Computed values

compound & system & method & electron affinity [eV] \\
\hline
WSe$_{2}$ & free-standing 2D crystal, bilayer, 0° twist, Se atop Se & r²SCAN & 3.64 \\